Crystal; Case; Method; Effective coordination of Al atoms; Mean bond length around Al [Å]; Effective coordination of Hf atoms; Mean bond length around Hf [Å]; Effective coordination of V atoms; Mean bond length around V [Å]
monoclinic (P21/c) HfO2 with Al on 6.25% of the cation sites and V on 6.25% of the cation sites; stress-free, one quasi-random Hf28Al2V2O64 cell; r²SCAN+rVV10; 4.8; 1.882; 6.5; 2.114; 4.5; 1.821